Calculated properties

| Crystal | Symmetry | Functional | Result |
|---|---|---|---|
| SrFe2Se4O12 | P2/m, No. 10 | r2SCAN+U shifted to the HSE06 gap | refractive index at long wavelengths 1.93; electronic permittivity 3.71; refractive index at 589 nm 1.98; birefringence at long wavelengths 0.087; birefringence at 589 nm 0.097; Abbe number 21 |
| Bi2PtCa6 | P-62m, No. 189 | r2SCAN+rVV10 | field gradient Vzz (Bi) -2.73 ×10²¹ V/m²; field gradient's asymmetry (Bi) 0.00; quadrupole coupling size (Bi) 27.9 MHz; highest NQR line (Bi) 4.65 MHz |